Within HSE06 hybrid DFT, N on O's site next to Zn on Sn's site in rutile SnO2 [P42/mnm] (charge +2, spin 1/2, about C1 symmetry, nucleus: Sn with 6 O at 2.02 to 2.14 Å, 3.18 Å from the atom with the most spin) (remark: the isotropic part lacks core polarization) is found to have a Fermi contact term of the ¹¹⁹Sn hyperfine interaction of 36.9 MHz and an anisotropic part (A∥ − a)/2 of the ¹¹⁹Sn hyperfine interaction of 1.50 MHz.